Computed values

Task: estimate the r2SCAN result for O diffusion along the coincidence interface of Cu(111) with C-terminated 3C-SiC(-1-1-1) (lattices matched 13:9 by surface cells, in-plane rotation 13.9°, SiC lattice strained to fit by -1.4% and -1.4%) (remark: this method missed its lab check; an idealized interface).
Answer: interstitial O migration energy along [-101] 1.20 eV and interstitial O migration energy along [1-21] 1.20 eV